Computed values

crystal & system & method & remark & result \\
\hline
Sb2Se2Te & neutral missing antimony atom (V(Sb)) (next to 6 Se) in a sheet, 35-atom simulation cell, biaxially strained in-plane by -1.5% & DFT (PBE) & - & thickness between the outermost atoms 7.137 Å; average nearest-neighbor outward relaxation at the defect site 0.089 Å; maximum host-atom displacement Δr_max 0.150 Å \\
CaMg2Sb2 & (0001) film, about 8 Å thick, with Zn for the outermost Mg & DFT (PBEsol) & doubtful & thickness between the outermost atoms 4.049 Å \\